Formula, Space group, Theory, Energy width ΔE of the hyperbolic window [eV], Average interband ε₂ between 800 and 2500 nm
AlInY₂, No. 38, DFT (r2SCAN), 0.00, 24
NiTaTi, No. 69, DFT (r2SCAN), 0.00, 58
TaSrO₃, No. 127, DFT (r2SCAN), 0.00, 0.20
In₂Pd₂Mg, No. 127, DFT (r2SCAN), 0.00, 22
Ga₃Pt₄IrLa₂, No. 115, DFT (r2SCAN), 0.00, 39
Ir₄Mg₇Y₃, No. 12, DFT (r2SCAN), 0.00, 44
GaAgCuMg₃Y₃, No. 174, DFT (r2SCAN), 0.00, 40
Au₂MgSr, No. 62, DFT (r2SCAN), 0.00, 42
Ga₈PtPd₂, No. 12, DFT (r2SCAN), 0.00, 57
Al₃AuLa₃, No. 12, DFT (r2SCAN), 0.00, 35
Ga₂Ag₂Mg₂Ba, No. 166, DFT (r2SCAN), 0.00, 31
ZnNiLaN, No. 129, DFT (r2SCAN), 0.00, 16
La3Ag2Zn, P4/mmm, DFT (r2SCAN), 0.00, 35
GaInCa₆, No. 139, DFT (r2SCAN), 0.00, 32
CuNi₂Y, No. 166, DFT (r2SCAN), 0.00, 35
Cs₇O, No. 187, DFT (r2SCAN), 0.00, 2.2